Simulation summary

Task: estimate the r2SCAN meta-GGA result for Sc5RhAg4 (space group P4/mmm).
Answer: density of states at the Fermi level 0.68 per eV per atom